Cu2Pd(001) surface (I4/mmm, #139), 13.4 Å film by TM -> DOS within ~0.2 eV of EF 0.325 states/eV per atom
MoSnO4 (I4_1md, #109) by DFT-PBEsol (remark: not the ground state) -> DOS within ~0.4 eV of EF 0.290 states/eV per atom, spin polarization near the Fermi level 29.67 %, G_VRH 90.20 GPa, modulus of elasticity (Hill average) 237.7 GPa, C11 423.4 GPa, C12 28.34 GPa
Bi2SbTe (R-3m), (10-10) surface, 8.0 Å film by DFT-HSE06 -> E_vac − EF 4.37 eV
CaBe2Ge2-type Ir2TbSi2 by optPBE-vdW -> DOS within ~0.2 eV of EF 1.285 states/eV per atom, spin polarization near the Fermi level -60.31 %, largest local spin magnetic moment μ_spin 5.727 Bohr magnetons; vs measured: Ir2TbSi2 (I, I4/mmm): ordered moment = 8.1 μB (for Tb)